Calculated properties

Stillinger-Weber (force field) predicts that HgS2TeZn2 (Cm) has a lowest zone-center optical phonon frequency (negative if imaginary) of 72.88 1/cm.

GGA-PBEsol predicts that BrIK2O8 (I-4m2) has a lowest zone-center optical phonon frequency (negative if imaginary) of -87.89 1/cm, an average high-frequency dielectric constant of 2.580, a polarization-averaged long-wavelength refractive index of 1.606 and an optical anisotropy Δn (ne − no) of -0.034.